Compound  Functional  Remark  Thermochemical reaction threshold ΔE(0 K) [eV]
electron-impact fragmentation of TaCl(OH) gas into the cation Ta(OH)⁺ and the atomic anion Cl⁻  ωB97M-V//ωB97X-D3(BJ)  not checked against measurements; a ground state's spin is unsure  8.38